DFT results

* gaseous CF3OO, name: trifluoromethylperoxyl radical: binary-encounter-Bethe (BEB) theory on Hartree-Fock orbitals with an ωB97M-V threshold (remark: not checked against measurements) 200 eV total electron ionisation (EI) cross-section 6.07 Å², 500 eV total electron ionisation (EI) cross-section 4.12 Å², 1000 eV total electron ionisation (EI) cross-section 2.65 Å²
* Ge on W's site in amorphous WN, mean over sites: DFT-r2SCAN (remark: not checked against measurements; a learned potential made the glass; some hops don't start from their lowest state; only 1 site gave a value; sites were chosen for an easy hop of the host's atom) ΔQ relative to W self-diffusion (ΔE_m − E_b, vacancy mechanism, E_b > 0 for attraction) -1.32 eV
* monoclinic WP₂, structure optimized with r2SCAN, axes chosen so that a > c > b: LAK + Boltzmann transport with a constant mean free path (remark: not checked against measurements) three-axis-averaged transverse orbital Δρ/ρ(0) at Bℓ = 100 T nm (ℓ the mean free path) 1.1 %, three-axis-averaged transverse orbital Δρ/ρ(0) at Bℓ = 1000 T nm (ℓ the mean free path) 49 %, orbital contribution to the longitudinal magnetoresistance at Bλ = 100 T nm, averaged over x, y and z 0.46 %, orbital contribution to the longitudinal magnetoresistance at Bλ = 1000 T nm, averaged over x, y and z 14 %
* surface-bound Br atom on Al-terminated Al₃Ta(110): rev-vdW-DF2 (remark: this method missed its lab check on binding energies) adsorption Gibbs free energy ΔG_ads(T, p) at T = 200 °C and p = 10 Pa, harmonic approximation -2.45 eV, adsorption Gibbs free energy ΔG_ads(T, p) at T = 300 °C and p = 10 Pa, harmonic approximation -2.25 eV, adsorption Gibbs free energy ΔG_ads(T, p) at T = 400 °C and p = 10 Pa, harmonic approximation -2.05 eV
* the aqueous reaction HF + Ge(OH)2(GeH3)2 → GeH4 + GeF(OH)2(GeH3), undissociated molecules at 1 mol/L in pure water, no explicit solvent: LC-ωPBE-D3(BJ)/SMD//B3LYP-D4 (remark: checked against only a few measurements; the continuum hydrates HF too weakly) ΔG_rxn at 25 °C -52.6 kJ mol⁻¹
* an isolated pair of neutral Xe and Pb atoms, lowest electronic state found, relative to the separate atoms: scalar-relativistic MP2 (remark: not checked against measurements) two-body interaction energy at 1 Å separation 396.8 eV, two-body interaction energy at 1.1 Å separation 258.4 eV
* amorphous In-Ga-Zn oxide (In:Ga:Zn = 5:1:3), O atom (bonded to 2 In, 1 Ga and 1 Zn; to 1 In and 2 Ga without the defect; 3.83 Å from the defect) at interstitial H (charge -1; as a hydroxyl; nearest metals Ga at 2.4 Å, In at 2.4 Å, In at 2.7 Å, Ga at 2.9 Å and In at 2.9 Å): LAK on r²SCAN geometries (remark: such values missed their lab check; a learned potential made the glass; the structure isn't a minimum in HSE06; metals trap two of the electrons, and in HSE06 such forms are almost never as stable as charge +1; includes a lasting rearrangement of the glass) ¹⁷O quadrupole coupling C_Q (eQV_zz/h) 3.51 MHz
* the gas-phase reaction Pb(OEt)4 → Pb(OH)(OEt)3 + C2H4: transition-state theory on ωB97M-V (remark: not checked against measurements) log10 of the first-order rate coefficient at the high-pressure limit, in s⁻¹, at 200 °C -13.5, log10 of the first-order rate coefficient at the high-pressure limit, in s⁻¹, at 300 °C -8.7, log10 of the first-order rate coefficient at the high-pressure limit, in s⁻¹, at 400 °C -5.3
* gas-phase reaction SiMe3(OEt) + NH3 → SiMe3(NH2) + EtOH: transition-state theory on ωB97M(2)//PBE0-D3(BJ) (remark: not checked against measurements; the barrier from the reactants' complex may be much higher) log10(k′/s⁻¹), with k′ the pseudo-first-order rate constant at 100 Pa co-reactant and 200 °C -14.5, log10(k′/s⁻¹), with k′ the pseudo-first-order rate constant at 100 Pa co-reactant and 300 °C -11.6, log10(k′/s⁻¹), with k′ the pseudo-first-order rate constant at 100 Pa co-reactant and 400 °C -9.5
* SiH₂Cl* → SiHCl* + H* on the Mo/Si-terminated (110) surface of tetragonal MoSi₂: rev-vdW-DF2 (remark: not checked against measurements) surface reaction energy ΔE, each adsorbate in its own cell -0.11 eV
* Σ19 (331)[1-10] symmetric tilt grain boundary in fluorite CoSi2: r²SCAN + Landauer transport (remark: this method missed its lab check on pure metals' clean boundaries) specific resistance (resistance × area) 1.14 fΩ m², mean electron reflectivity 47.8 %, ballistic Landauer conductance per unit area 0.4205 ×10¹⁵ S/m²
* H/Ge(001)-(2×1), reaction PH3(g) + H* → PH2* + H2(g) (exchange with a surface group; the two bonds swap partners) at a surface Sn atom next to Ge, 2.56 nm² surface cell: transition-state theory on r²SCAN+rVV10 (remark: not checked against measurements) log10 of the reaction rate per free site in s⁻¹ from the gas at 1 Torr and 300 °C -9.9, log10 of the reaction rate per free site in s⁻¹ from the gas at 1 Torr and 400 °C -7.9, log10 of the reaction rate per free site in s⁻¹ from the gas at 1 Torr and 500 °C -6.4, log10 of the rate constant in s⁻¹ from the adsorbed state at 300 °C -2.2
* hydroxylated α-Al₂O₃(0001) termination with 15.3 μ-OH/nm², C atom (in a molecule with no bond to the surface; bonded to 2 O and C) of intact adsorbed acetic acid, areal coverage of 0.73 per square nanometer: r²SCAN on r²SCAN+rVV10 geometries (remark: less sure, as electrons probably drifted into a level that the hole pulls down) q_Bader(C) with the core hole (hole charge included) 0.46 e, increase in the adsorbate's Bader electron population with the core hole (an overestimate of the charge transfer) 0.17
* W-site Au in free-standing 2H-WSe₂ single layer: DFT-HSE06 (remark: such sites, shapes and spins missed their lab check) Au Bader charge, charge state -1 0.04 e, total magnetic moment (spin only) in charge state -2 1 μ_B, nearest-neighbor distance of the Au atom (to Se) in the -2 charge state 2.45 Å, Au Bader charge, charge state -2 0.05 e
* Lu₅Tl₃ (space group P6₃/mcm, no. 193), r2SCAN-optimized geometry: DFT-PBEsol product of bulk resistivity and electron mean free path for current along a, with constant mean free path 28.5 ×10⁻¹⁶ Ω m², ρλ along the c axis at constant λ 27.0 ×10⁻¹⁶ Ω m², ρ_0λ from the directionally averaged conductivity in the constant-mean-free-path approximation 28.0 ×10⁻¹⁶ Ω m²
* the reaction C2H5* → CH3* + CH2* on Ni-terminated δ-Ni2Si(100) (axes b < a < c): harmonic transition-state theory on r²SCAN+rVV10//rev-vdW-DF2 (remark: the same calculation in rev-vdW-DF2 missed its lab check on barriers) decadic logarithm of the forward rate coefficient in s⁻¹ at 200 °C 2.9, decadic logarithm of the forward rate coefficient in s⁻¹ at 300 °C 4.7, decadic logarithm of the forward rate coefficient in s⁻¹ at 400 °C 6.0, log₁₀(k_−1/s⁻¹), reverse step, per site with θ = 1 for each reacting adsorbate, T = 300 °C 7.0
* elementary step CH₃C(CH₃)NC(CH₃)N* → CH₃C(CH₃)N* + CH₃CN* on CoSi(100) with mixed Co/Si termination: harmonic transition-state theory on r²SCAN+rVV10//rev-vdW-DF2 (remark: the same calculation in rev-vdW-DF2 missed its lab check on barriers; the energy of spin polarization is rev-vdW-DF2's; the slab's lower magnetic state isn't used) decadic logarithm of the forward rate coefficient in s⁻¹ at 200 °C 6.4, decadic logarithm of the forward rate coefficient in s⁻¹ at 300 °C 7.5, decadic logarithm of the forward rate coefficient in s⁻¹ at 400 °C 8.3
* gas-phase dissociative ionization e⁻ + BMe2(NCO) → BMe(NCO)⁺ + CH3 + 2 e⁻: r²SCAN-D4//ωB97X-D3(BJ) (remark: not checked against measurements) reaction threshold energy from thermochemistry at 0 K 10.40 eV
* a-HfO₂ with an OH site density of 6.7 sites/nm², full inhibitor layer of aniline (bound by aniline + OH* → C6H6N* + H2O), 1.19 nm² supercell, coverage of 4.2 molecules/nm²: ωB97M-V//r²SCAN+rVV10 (remark: r2SCAN+rVV10 missed its lab check on layers' densities and losses; one patch of a glass that a learned potential made; the full layer is unfavourable at 200 °C and 100 Pa) mean per-molecule reaction energy (ΔE) 0.28 eV, ΔE_rxn for re-adsorbing the most weakly bound molecule 0.54 eV
* amorphous In-Ga-Zn-O (In:Ga:Zn = 2:3:1), O atom (bonded to 1 In, 1 Ga and 1 Zn at 1.80 to 2.10 Å), defect-free, melt-quenched sample 1: r²SCAN with semicore states (remark: such values missed their lab check; a learned potential made the glass) ¹⁷O quadrupole coupling C_Q (eQV_zz/h) 5.13 MHz
* polar orthorhombic (Pca21) ZrO2 with Sc on 6.25% of the cation sites and compensating vacancies on 1.56% of the O sites, (111) film at +2% biaxial strain, one quasi-random Zr30Sc2O63 cell, uniform polarization reversal with oxygen crossing the cation planes, through Pbcm: r²SCAN+rVV10 transition-state volume per cation 34.15 Å3, calculated E_gap (at the transition state) 3.72 eV
* anatase TiO2 (space group I41/amd), Sb on Ti's site, with the pure elements as reservoirs: rev-vdW-DF2 with HSE06 band edges (remark: not checked against measurements) formation energy with the Fermi level at midgap 4.85 eV, equilibrium charge state for a mid-gap Fermi level 1 e
* R3m InGaZnO₄ with Y substituted for 6.25% of the Ga atoms (7.7×10²⁰ cm⁻³), Ga/Zn layer-ordered crystal, periodic neutral dopants, pristine r2SCAN cell, no SOC: LAK on r²SCAN geometries (remark: not checked against measurements) VBM energy of the doped crystal relative to the pristine VBM, after alignment at the host cores 0.010 eV, spectral weight retained by the valence band edge 98 %, Y share of the VB edge 0.1 %, doping-induced conduction band edge shift (aligned at the host cores) 0.080 eV, spectral weight retained by the conduction band edge 96 %, fraction of the conduction band edge state on yttrium 0.8 %
* clean TiN(100) vs. a-SiO₂ with 4.1 OH/nm², initial uptake of bis(tert-butylimido)bis(dimethylamido)molybdenum after the inhibitor (dimethylamino)trimethylsilane (100 Pa; a layer with a one-molecule gap in each cell wherever it stays), P_prec = 10 Pa: transition-state theory on optB88-vdW//r²SCAN+rVV10 (no better than guessing on published processes) (remark: r2SCAN+rVV10 missed its lab check on sticking probabilities; first steps on ideal surfaces, not a film's selectivity; one patch of a glass that a learned potential made; the slab has a lower form; this approach missed its lab check on selectivity; uptake on SiO2 is rough; uptake on TiN(100) may be too high) log10 of the uptake rate ratio, TiN(100) versus SiO₂, 150 °C 0.0, log10 of the uptake rate ratio, TiN(100) versus SiO₂, 250 °C 0.8
* Cl-covered Pt(111) (3.7 Cl atoms per nm² on the terrace), etch step *PtCl3 + *Cl → PtCl4(g) (the Pt is an adatom, and takes Cl from the terrace), 1.07 nm² surface cell: RPBE//r²SCAN+rVV10 (remark: not checked against measurements; a higher saddle may lie on the way; its electronic state is in doubt) activation barrier 0.48 eV, E_a,rev (from the adsorbed products) 0.18 eV
* amorphous In-Ga-O with In:Ga = 1:5, O atom (neighbours Ga at 1.84 Å (which has 4 O), Ga at 1.93 Å (6 O), Ga at 1.93 Å (5 O); 3.26 Å from the defect) at an O vacancy (charge 0; the missing O was bonded to 1 In and 3 Ga; nearest metals Ga at 1.3 Å, In at 2.2 Å, Ga at 2.4 Å, Ga at 3.0 Å and In at 3.5 Å): DFT-r2SCAN (remark: not checked against measurements; a learned potential made the glass; with the core hole its sign may differ) initial-state ΔBE(O 1s) vs. the O mean in the defect-free film 0.21 eV, change in the atom's initial-state O 1s binding energy on introducing the defect -0.45 eV
* amorphous InGaZnO4 (cooled at 270 K/ps), Zn atom (with a share of the trapped electrons; neighbours O at 1.91 and 1.93 Å; nearest metal In at 2.61 Å; 1.48 Å from the defect) at an O vacancy holding one H (charge -1; as H on metal; the missing O was bonded to 2 In and 1 Ga; nearest metals Zn at 1.5 Å, In at 1.9 Å, Zn at 2.1 Å, Zn at 2.6 Å and Ga at 3.0 Å): LAK on r²SCAN geometries (remark: such values missed their lab check; a learned potential made the glass; metals trap two of the electrons, and in HSE06 such forms are almost never as stable as charge +1; includes a lasting rearrangement of the glass) ⁶⁷Zn quadrupole coupling constant (C_Q) 44.3 MHz, EFG asymmetry parameter η 0.24
* clean Si(100)-p(2×2) buckled-dimer surface after addition of 1.7 F atoms per nm², recoil ejection of SiF from the surface, SiF with 3 Si-Si bonds to the surface given a translational kick straight out along the normal, its Si starting 1.51 Å under the highest atom, in a 1.18 nm² cell at 0 K: r²SCAN molecular dynamics (remark: not checked against measurements) estimated asymptotic outward kinetic energy of SiF for an initial recoil energy of 8.285 eV 0.80 eV, estimated asymptotic outward kinetic energy of SiF for an initial recoil energy of 8.741 eV 1.34 eV
* amorphous In-Ga-Zn-O (In:Ga:Zn = 1:4:1), Ga atom (neighbours O at 1.86, 1.86 and 1.88 Å; H at 1.60 Å; nearest metal Ga at 3.02 Å; 1.6 Å from the defect) at an O vacancy holding two H (charge 0; as two H on metals; the missing O was bonded to 3 Ga; nearest metals Ga at 1.8 Å, Ga at 2.0 Å, Ga at 2.4 Å, Ga at 2.8 Å and Zn at 3.2 Å): LAK ΔSCF on r²SCAN geometries (remark: not checked against measurements; a learned potential made the glass) core-electron binding energy shift ΔCEBE of Ga 2p from the Ga mean in the defect-free film -0.02 eV
* α-quartz GeO₂ (space group P3₁21, no. 152), vacancy on the oxygen sublattice complexed with a chlorine dopant on an oxygen site, at the global minimum of its migration energy profile: DFT-r2SCAN (remark: a rival form or path lies close; not checked against measurements) algebraically smallest eigenvalue of P_ij, the elastic dipole tensor, in the +1 charge state with E_F at the valence-band edge (positive if the crystal expands) -3.2 eV, intermediate principal double-force moment of the defect (elastic dipole, positive = expansive), charge +1, Fermi level at the top of the valence band 0.9 eV, highest principal component of the elastic dipole tensor, P_max (charge state +1, Fermi level at the valence band maximum, positive for expansion of the host) 3.6 eV
* β-Si3N4(0001) with 6.0 NH2 and 6.0 NH per nm², C atom (in C2H6ClSi; bonded to 3 H and Si; one of 2 alike) of the adsorbed product of the step N-H* + SiMe3Cl → N-SiMe2Cl* + CH4, coverage 0.67 per nm²: HSE06 ΔSCF on r²SCAN+rVV10 geometries (remark: not checked against measurements; the product may have lower forms) ΔE_B(C 1s) relative to C bound to one Si and 3 H in gaseous (CH3)3SiCl -1.63 eV
* otherwise clean Si0.5Ge0.5(001)-2×1, strained to the lattice of Si (−2.0%), reaction H* + H* → H2(g) (recombinative desorption) at neighbouring atoms of two dimers in one row (Si-H and Ge-H), 2.36 nm² cell: transition-state theory on RPBE//r²SCAN+rVV10 (remark: r2SCAN+rVV10 missed its lab check on barriers; a higher saddle may lie on the way; one random arrangement of the alloy) base-10 logarithm of the barrier-crossing rate constant in s⁻¹ at 400 °C 1.2, base-10 logarithm of the barrier-crossing rate constant in s⁻¹ at 600 °C 4.2, base-10 logarithm of the barrier-crossing rate constant in s⁻¹ at 800 °C 6.1, base-10 logarithm of the barrier-crossing rate constant in s⁻¹ at 1000 °C 7.4